Computed values

a-TiSi₂O₆, one Ar atom, static geometry at the minimum-energy site of one simulation cell, centre 3.08 Å from the closest atom of the guest-free glass, closest contact Ar···O = 3.13 Å by r2SCAN+rVV10 (remark: a learned potential made the glass) → q_Bader(Ar) 0.00 e, maximum displacement d_max of any glass atom 0.06 Å, E_strain (glass) 0.00 eV
an extra Ar atom in amorphous W2N, in one cell, at the most stable site, with nearby atoms N 2.64, N 2.66, N 2.69, W 2.75, W 2.83, N 2.85, N 2.88, N 2.89, W 2.90, W 3.01, W 3.30, W 3.32, W 3.43, W 3.50 Å away by r²SCAN (remark: a most stable site has a host atom moved to another place, and a lower one may have been missed; a learned potential made the glass) → q_Bader(Ar) -0.09 e, est. partial vol. of Ar 15.7 Å^3, maximum host-atom displacement (N atom) 1.98 Å